Crystal; Space group; Theory; Formation energy [eV/atom]; experiment
perovskite TiYO3; Pnma; r2SCAN+U; -3.60; -
Nb2C; P-3m1; r2SCAN meta-GGA; -0.58; Nb2C (β): formation enthalpy -195 kJ/mol (298.15 K)
Zr3SiO8; I-42m; r2SCAN meta-GGA; -3.54; -
AuPt; P-3m1; r2SCAN meta-GGA; 0.05; -